Calculated properties

[PET-OMat-S (machine-learned potential)] CrCo2 (Cmcm): enthalpy of formation = 0.0 eV per atom
[HSEsol+SOC] barium thioaluminate(100) surface (I422), film thickness 7.7 Å (remark: doubtful: it includes the strain energy of another functional's geometry): surface energy per unit area = 0.3 J m-2
[r2SCAN] infinite-layer LaNiO2, Ce substituting for La, 1-in-8 replacement (remark: doubtful: it includes the strain energy of another functional's geometry): substitutional energy = 0.3 eV
[v2-sregTM] MoRu2Ni2(110) surface (I4mm), film thickness 7.4 Å: E_vac − EF = 4.8 eV
[TM] ordered Mg0.5Cd0.5Se (Pmc21), Zn substituting for Cd, 1-in-8 replacement (remark: doubtful: it includes the strain energy of another functional's geometry): substitutional energy = -0.1 eV
[rVV10] copper aluminum ditelluride (Pm), atomically thin sheet, 1-layer-thick film: ionization potential = 4.7 eV
[optB86b-vdW] Hf2NbS3Te3 (P3m1), Bi substituting for Nb, 1-in-4 replacement: near-Fermi-level density of states (DOS, window half-width ≈ 0.4 eV) = 0.368 states/eV per atom
[r2SCAN] Bi3Se3O (P63/m), (0001) surface, 15.1 Å film: mean nearest-neighbour (NN) spacing = 2.492 Å, z_max − z_min of the slab's atomic positions = 12.14 Å, shortest interatomic distance = 2.213 Å
[vdW-DF] NbVO5(010) surface (P21/m), film thickness 3.7 Å (remark: doubtful: it includes the strain energy of another functional's geometry): surface energy per unit area = 0.6 J m-2
[PBEsol] LaIrZn (Pnma), (001) surface, 12.3 Å film: near-Fermi-level density of states (DOS, window half-width ≈ 0.2 eV) = 0.499 states/eV per atom
[PET-MAD-S 1.6 (machine-learned potential)] La4IrSe2S (P2/m), neutral Ir vacancy defect, 32-atom cell, μi = μi(pure element): defect formation energy = 2.5 eV
[rMS-RPBEl] TaW4MoN6 (P-6m2), neutral C interstitial defect, 48-atom cell, μi = μi(pure element) (remark: doubtful: it includes the strain energy of another functional's geometry): defect formation energy = 2.5 eV
[PET-MAD-S 1.6 (machine-learned potential)] BaLaSi2(100) surface (Cmcm), film thickness 9.1 Å: surface energy per unit area = 1.0 J m-2
[r2SCAN] Pd2AsSe (P21/c), (001) surface, 14.2 Å film: E_vac − EF = 5.1 eV
[HSE06] LiInS2 (Pna21), (100) surface, 13.8 Å film: surface energy per unit area = 0.5 J m-2
[r2SCAN] NbMo2Se2Te4 (P3m1), Sb substituting for Te (site 3 of 4), 1 in 16 (remark: doubtful: the cells may differ in a second way, such as a distortion that only some of them made, so their differences needn't come from the stated change): near-Fermi-level density of states (DOS, window half-width ≈ 0.4 eV) = 0.527 states/eV per atom